Simulation summary

Ta2CaBaO6 (I-42m) was studied in PBE, where its mean atomic volume equals 14 Å3/atom.